Formula, System, Theory, Remark, Result
the gas-phase reaction SF4 → SF3 + F, -, a collision-limit estimate on ωB97M(2)//PBE0-D3(BJ), not checked against measurements, upper-limit estimate of log10(k∞ / s⁻¹) at T = 200 °C -24.9; upper-limit estimate of log10(k∞ / s⁻¹) at T = 300 °C -17.3; upper-limit estimate of log10(k∞ / s⁻¹) at T = 400 °C -12.1
monoclinic HfO₂, "rhenium dopant on a hafnium site, total spin moment of 2 μB in the +1 charge state and 3 μB in the 0 charge state", HSE06, a lower electronic state was found; such values missed their lab check, emission linewidth at 0 K for electron capture by the +1 charge state 0.57 eV